bare Ru(0001), reaction MoCl5 → MoCl4* + Cl* at a full inhibitor layer of (dimethylamino)trimethylsilane (bound by SiMe3(NMe2) → SiC5H14N* + ½ H2; 1.9 per nm²), 1.57 nm² cell | r²SCAN+rVV10 (remark: the inhibitors move aside, over an unknown barrier) | partial charge of the reacting Ru atom at the transition state from Bader analysis: 0.08 e | partial charge of the reacting Mo atom at the transition state from Bader analysis: 1.41 e | partial charge of the reacting Cl atom at the transition state from Bader analysis: -0.54 e